DFT results

With MS2, we obtain for tetragonal CaPb<sub>2</sub>NAs (P4/mmm) a density of states within about 0.2 eV of the Fermi level of 0.378 states/eV per atom.